Computed values

LAK gives BrClCsHgI (#11) (remark: doubtful: it includes the strain energy of another functional's geometry) an energy relative to the composition-weighted average of CsHgBrI₂ and CsHgBrCl₂ in their P21/m forms of 8.291 meV/atom.